Crystal; System; Method; Remark; Result
gas-phase reaction MoOCl4 + Si(OH)(CH3)(OSiH3)2 → Mo(OSi(CH3)(OSiH3)2)(OH)Cl4; "second reactant: a molecular model of a silanol beside a methyl; surface modeled: a low-k organosilicate"; PW6B95-D3(BJ)//ωB97X-D3(BJ); not checked against measurements; Δ_rH(298 K) 14.6 kJ/mol
homogeneous gas-phase protolytic reaction between MoCl5 and HI producing MoCl4I and HCl; -; r2SCAN-D4//ωB97X-D3(BJ); the same calculation in ωB97M-V missed its lab check on transition metals' reaction enthalpies; Δ_rH(298 K) -8.9 kJ/mol
the gas-phase reaction Ge(OEt)2 → GeH(OEt) + MeCHO; -; ωB97M-V//PBE0-D3(BJ); not checked against measurements; "ΔH_rxn at 298 K 168.3 kJ/mol; Gibbs free energy change of the reaction at 298 K and 1 bar 116 kJ/mol; Gibbs free energy change of the reaction at 500 K and 1 bar 79 kJ/mol; Gibbs free energy change of the reaction at 700 K and 1 bar 41 kJ/mol"
the gas-phase reaction W(NtBu)2(OtBu)2 → W(NtBu)2(OH)(OtBu) + Me2C=CH2; -; ωB97M(2)//PBE0-D3(BJ); not checked against measurements; ΔH_rxn at 298 K 80.8 kJ/mol
gas-phase reaction MoCp(allyl)(CO)2 + H2 → MoCpH(CO)2 + propene; -; ωB97M(2)//PBE0-D3(BJ); "not checked against measurements; a ground state's spin is unsure"; ΔH_rxn at 298 K 151.8 kJ/mol
gas-phase reaction Cu(thd)2 + H2O → Cu(OH)(thd) + Hthd; thd: 2,2,6,6-tetramethyl-3,5-heptanedionato; r2SCAN-D4//PBE0-D3(BJ); not checked against measurements; ΔH_rxn at 298 K 102.8 kJ/mol
gas-phase reaction MoOF3 + SiH4 → Mo(O)HF2 + SiH3F; -; ωB97M(2)//PBE0-D3(BJ); not checked against measurements; ΔH_rxn at 298 K -40.9 kJ/mol
gas-phase protolysis WH2Cp2 + N2H4 → WH2(NH2NH)Cp + CpH; -; r2SCAN-D4//ωB97X-D3(BJ); the same calculation in ωB97M-V missed its lab check on transition metals' reaction enthalpies; Δ_rH(298 K) 121.2 kJ/mol
gas-phase reaction Al(N(CH3)2)2(MeCp) → Al(N(CH3)2)(MeCp) + N(CH3)2; -; optB88-vdW//PBE0-D3(BJ); not checked against measurements; Δ_rH(298 K) 330.5 kJ/mol
metathesis reaction HfCl4(g) + SiH3N(CH3)2(g) → Hf(N(CH3)2)Cl3(g) + SiH3Cl(g); -; PBE0-D3(BJ)//ωB97X-D3(BJ); not checked against measurements; Δ_rH(298 K) 20.9 kJ/mol
the gas-phase silylation BCl3 + SiH4 → BCl2SiH3 + HCl; -; CCSD(T)//ωB97X-D3(BJ); not checked against measurements; Δ_rH(298 K) 89.2 kJ/mol
gas-phase reaction WCp2H2 + HF → WCp2HF + H2; -; r2SCAN-D4//PBE0-D3(BJ); -; ΔH_rxn at 298 K -28.7 kJ/mol
the gas-phase reaction SiH3OCH(CH2N(CH3)2)(CH3) → Hdmap + SiH2; Hdmap: 1-dimethylamino-2-propanol; r2SCAN-D4//PBE0-D3(BJ); not checked against measurements; Δ_rH(298 K) 330.5 kJ/mol
gas-phase reaction Ru(CH3)Cp(CO)2 → Ru(CH3)(CO)2 + Cp; -; ωB97M-V//PBE0-D3(BJ); "not checked against measurements; unsure, as CCSD(T) disagrees"; Δ_rH(298 K) 414.7 kJ/mol
Ir(acac) + H2 → IrH2(acac) (oxidative addition, gas phase); acac: acetylacetonate; PBE0-D3(BJ)//ωB97X-D3(BJ); the same calculation in ωB97M-V missed its lab check on transition metals' reaction enthalpies; Δ_rH(298 K) -194.0 kJ/mol
gas-phase reaction cyclo[CH(CH3)CH2CH2CH2CH2CH2] → cyclo[CH(CH3)CH2CH2CH2CHCH] + H2; -; RPBE//PBE0-D3(BJ); not checked against measurements; Δ_rH(298 K) 99.3 kJ/mol
gas-phase reaction ZrCp2Cl2 → ZrCp2Cl + Cl; -; rev-vdW-DF2//PBE0-D3(BJ); not checked against measurements; Δ_rH(298 K) 428.7 kJ/mol
the gas-phase reaction Ta((CH3)3CN)(N(CH3)2)3 → TaH((CH3)3CN)(N(CH3)2)2 + CH3NCH2; -; r2SCAN+rVV10//PBE0-D3(BJ); not checked against measurements; Δ_rH(298 K) 192.7 kJ/mol
gas-phase reaction AlH2(CH3) → AlH2 + CH3; -; r2SCAN-D4//PBE0-D3(BJ); not checked against measurements; Δ_rH(298 K) 318.8 kJ/mol
gas-phase reaction Al(acac)Cl2 → AlCl2 + acac; acac: acetylacetonate; r2SCAN-D4//PBE0-D3(BJ); not checked against measurements; Δ_rH(298 K) 572.5 kJ/mol
the gas-phase reaction Mo(NEtMe)6 + H2O → Mo(NEtMe)5(OH) + HNEtMe; -; ωB97M(2)//PBE0-D3(BJ); not checked against measurements; ΔH_rxn at 298 K -29.9 kJ/mol
gas-phase reaction Al(CH3)2I → Al(CH3)I + CH3; -; optB88-vdW//PBE0-D3(BJ); not checked against measurements; Δ_rH(298 K) 317.8 kJ/mol
the gas-phase reaction Ir(MeCp)(cod) → Ir(cyclo[CH2CH2CHCHCH2CHCHCH])(MeCp) + H; cod: 1,5-cyclooctadiene; r2SCAN+rVV10//PBE0-D3(BJ); not checked against measurements; Δ_rH(298 K) 359.6 kJ/mol
gas-phase reaction Hf(MeCp)2(CH3)2 + HOSiH2OSiH2OH → Hf(OSiH2OSiH2OH)(MeCp)2(CH3) + CH4; "second reactant: a molecular model of a pair of neighbouring silanols; surface modeled: silica"; PW6B95-D3(BJ)//ωB97X-D3(BJ); not checked against measurements; Δ_rH(298 K) -217.1 kJ/mol